Crystal; Symmetry; System; Functional; Remark; Formation energy [eV]
Al2C4NbTi5; No. 156; point defect V(Nb)^0, supercell size: 48 atoms, reference: pure elements; rev-vdW-DF2; doubtful: it includes the strain energy of another functional's geometry; 4.79
Al6CuPt; No. 123; point defect V(Cu)^0, supercell size: 32 atoms, reference: pure elements; r2SCAN meta-GGA; -; 0.43
In5LaRu; No. 123; point defect In(Ru)^0, supercell size: 28 atoms, reference: pure elements; r2SCAN+SOC; -; 1.00
PuSi2; No. 191; point defect V(Si)^0, Pu-rich limit, 36-atom supercell; MACE-MPA-0 (machine-learned potential); not the ground state; -0.20
Mg4Zn3; No. 148; point defect B(i)^0, Zn-rich limit, 28-atom supercell; DFT (PBEsol); doubtful; 1.63
Cd5MgTe6; No. 146; point defect Te(i)^0, supercell size: 24 atoms, reference: pure elements; DFT-LDA; doubtful: it includes the strain energy of another functional's geometry; 1.33
CoNi3Cu4; Cmm2; neutral Ni-on-Cu antisite (site 3 of 3), 32-atom cell, from the pure elements; r2SCAN meta-GGA; doubtful; 0.04
Ge3Se5Sn3Te; No. 1; point defect V(Sn)^0 (next to 5 Se and 1 Te), supercell size: 36 atoms, reference: pure elements; r2SCAN+rVV10; doubtful: it includes the strain energy of another functional's geometry; 0.99